When a (100) slab of tetragonal CeKSe4 (P4/nbm) (6.3 Å thick) is calculated with PBEsol+SOC, the largest atomic spin magnetic moment is 0.747 Bohr magnetons and the maximum on-site orbital magnetic moment (absolute value) is 0.563 Bohr magnetons.
We ran mBEEF on a (11-20) slab of trigonal Ag2CaSe2 (P-3m1) (8.6 Å thick) and found that its ionization potential is 4.99 eV.
We ran MACE-MPA-0+D3(BJ) (machine-learned potential) on tetragonal Ga5NP4 (I-4) and found that its Voigt–Reuss–Hill shear modulus is 42.51 GPa, its VRH Young's modulus is 109.6 GPa, its stiffness matrix element C11 is 133.1 GPa, its stiffness matrix element C12 is 57.77 GPa, its stiffness matrix element C13 is 67.90 GPa and its stiffness matrix element C33 is 125.2 GPa.
We ran HSE06 on a (100) slab of orthorhombic strontium dioxide (Immm) (10.5 Å thick) and found that its specific surface energy is 0.82 J m⁻².